Calculations on the neutral P vacancy (V_P) (site 1 of 5) in ordered In0.8Al0.2P in Cm (supercell size: 30 atoms, reference: pure elements) with SevenNet-l3i5 (machine-learned potential) yield a defect formation energy of 2.0 eV.
Calculations on a substitutional Sn impurity at the In site (Sn_In) in a sheet of InTe (site fraction 1/18) with PBEsol (remark: doubtful) yield a net spin moment of the cell of 0.500 μB and a largest spin moment on one atom of 0.046 μB.
With PBE+D3, we obtain for Al substituting for Ga in CuAu-ordered Ga2SbAs in P-4m2 (1 in 16) (remark: doubtful: it includes the strain energy of another functional's geometry) a substitution energy of -0.1 eV.
With PBEsol, we obtain for CoNiCu in P3m1 an energy of formation of 0.1 eV/atom.
Calculations on δ-ZnCl2(100) surface (d_slab = 12.8 Å) with RPBE yield an ionization energy of 6.8 eV.
Calculations on ordered In0.2Al0.8Sb(100) surface in Imm2 (d_slab = 6.7 Å) with PBE yield an electron affinity of 4.7 eV.
With PBEsol, we obtain for Pt2Al3 in P-3m1 a lattice constant a of 4.200 Å and a lattice constant c of 5.192 Å. In experiments on Pt2Al3 (P-3m1), a = 4.209 Å (hexagonal).
With PBE, we obtain for Mg2CdZn3O6 in R3 a hole mass (harmonic mean over directions) of 0.671 m_e and an energy of mixing from MgZnO2 and CdZnO2 in the P3m1 structure of -5.985 meV/atom.
With r2SCAN, we obtain for ordered Hf0.5Zr0.5O2 in Cmmm a volume of 13 Å³/atom.
With vdW-DF, we obtain for the neutral Ba vacancy (V_Ba) in BaMg4Si3 in P4/mmm (calculated in a cell of 32 atoms) a density of states within about 0.4 eV of the Fermi level of 0.214 states/eV per atom.
With HSE06@PBE, we obtain for a film with its surfaces parallel to the (0001) planes of Si3N4 (thickness ~7 Å, P replacing the outermost N atoms) an ionization energy of 6.7 eV.
With LDA, we obtain for a neutral Si-on-Mo antisite in WMoSi4 in Cmmm (48-atom cell) a density of states within about 0.4 eV of the Fermi level of 0.252 states/eV per atom.
With RPBE, we obtain for the (010) surface of C54 TiSi2 in Fddd (10.2 Å film) a density of states within about 0.2 eV of the Fermi level of 0.527 states/eV per atom.
Calculations on a sheet of WSSe in Pm (1 layer) with PBE+D3(BJ) yield a cleavage energy of 0.6 J/m2.
With r2SCAN, we obtain for a film with its surfaces parallel to the (001) planes of Mg2Ag (~10 Å thick) a density of states within about 0.2 eV of the Fermi level of 0.296 states/eV per atom.
Calculations on PdNiGeSi in Pmn21 with r2SCAN (remark: doubtful: it includes the strain energy of another functional's geometry) yield an energy of formation of -0.4 eV/atom.